Calculated properties

r2SCAN meta-GGA gives a Ga vacancy with added 2 H near the interface of amorphous SiO2 on amorphous InGaZnO4 (model 2) (2.4 Å into the amorphous InGaZnO4 from interface 1) (remark: one site in one model; the defect moves or rebonds away from this site; this method missed its lab check) a O-H bond length (charge state +1) of 0.973 Å, a harmonic O-H stretch wavenumber (charge state +1) of 3641 cm-1, an anharmonic O-H stretch wavenumber (charge state +1) of 3451 cm-1, a harmonic O-D stretch wavenumber (charge state +1) of 2650 cm-1 and an anharmonic O-D stretch wavenumber (charge state +1) of 2550 cm-1.
r2SCAN meta-GGA gives an O vacancy with added H near the interface of amorphous Al2O3 on amorphous InGaZn4O7 (0.7 Å into the amorphous Al2O3 from interface 1) (remark: one site in one model; the passivant doesn't stay bonded at the defect; its depth differs with its charge; this method missed its lab check) a O-H bond length (charge state +3) of 0.982 Å, a harmonic O-H stretch wavenumber (charge state +3) of 3445 cm-1, an anharmonic O-H stretch wavenumber (charge state +3) of 3208 cm-1, a harmonic O-D stretch wavenumber (charge state +3) of 2508 cm-1 and an anharmonic O-D stretch wavenumber (charge state +3) of 2383 cm-1.
r2SCAN meta-GGA predicts that an O vacancy with added H and F near the interface of amorphous Al₂O₃ on amorphous InGaZnO₄ (0.7 Å into the amorphous InGaZnO4 from interface 2) (remark: one site in one model; this method missed its lab check) has a O-H bond length (charge state +2) of 0.972 Å, a harmonic O-H stretch wavenumber (charge state +2) of 3644 cm-1, an anharmonic O-H stretch wavenumber (charge state +2) of 3449 cm-1, a harmonic O-D stretch wavenumber (charge state +2) of 2653 cm-1 and an anharmonic O-D stretch wavenumber (charge state +2) of 2549 cm-1.
r2SCAN meta-GGA gives Ge on In's site with added H near the interface of amorphous HfO2 on amorphous In3GaZn2O8 (3.3 Å into the amorphous In3GaZn2O8 from interface 1) (remark: one site in one model; its depth differs with its charge; this method missed its lab check) a O-H bond length (charge state +2) of 0.978 Å, a harmonic O-H stretch wavenumber (charge state +2) of 3515 cm-1, an anharmonic O-H stretch wavenumber (charge state +2) of 3287 cm-1, a harmonic O-D stretch wavenumber (charge state +2) of 2559 cm-1 and an anharmonic O-D stretch wavenumber (charge state +2) of 2439 cm-1.